Crystal; Space group; System; Functional; Energy relative to the unstrained cell [meV/atom]; Uniaxial stress, positive in tension [GPa]
Hf2ZrTiO8; P-42m; -2% uniaxial strain along [110]; DFT (PBEsol); 1.306; -1.912